First-principles data

When Hf1 Mg1 Ni2 (Immm, No. 71) is calculated with r2SCAN, the volume is 14.6 Å³ per atom.

We ran r2SCAN+SOC on Ge4 Hf3 Sb4 Zr1 (I4mm, No. 107) and found that its volume is 20.8 Å³ per atom.

We ran r2SCAN-L on C2 Ti1 Zr1 (P4/mmm, No. 123) and found that its volume is 11.7 Å³ per atom.

When Rh10SnPb (C2/m) (+2% uniaxial strain along [100]) is calculated with r2SCAN, the volume is 15.0 Å³ per atom.

We ran LDA on H1 Mg2 N1 (R3̄m, No. 166) and found that its volume is 10.6 Å³ per atom.

We ran HSEsol on AgGaSn2 (P4/mmm) and found that its volume is 21.8 Å³ per atom.

We ran r2SCAN on As2 Li4 Sr1 (R3̄m, No. 166) and found that its volume is 19.2 Å³ per atom.

We ran r2SCAN on As2 In5 Sb3 (Imm2, No. 44) (-4.5% (001) biaxial strain) and found that its volume is 30.9 Å³ per atom.

When Ag1 Cs1 Po1 (P4/nmm, No. 129) (+3% (001) biaxial strain) is calculated with r2SCAN+SOC, the volume is 40.1 Å³ per atom.

We ran SCAN+rVV10 on Mg2CdZnTe4 (P3m1) and found that its volume is 32.3 Å³ per atom.

We ran PBEsol on Cd2 S2 Te3 Zn3 (R3m, No. 160) (under 1 GPa) and found that its volume is 26.1 Å³ per atom.

When Al1 As1 B1 Sb1 (R3m, No. 160) (under 4 GPa) is calculated with PBEsol, the volume is 18.1 Å³ per atom.

We ran r2SCAN+D4 on tetraarsenic triselenide (R3̄m, No. 166) (under 6 GPa) and found that its volume is 20.4 Å³ per atom.

When zincblende gallium antimonide (F4̄3m, No. 216) (-3% (110) biaxial strain) is calculated with r2SCAN+D4, the volume is 27.3 Å³ per atom.

We ran HSEsol on Ag1 Co2 Zr2 (Immm, No. 71) (+1.5% (001) biaxial strain) and found that its volume is 16.6 Å³ per atom.

We ran LDA on Ge2 Si4 Ta2 W1 (C222, No. 21) and found that its volume is 14.3 Å³ per atom.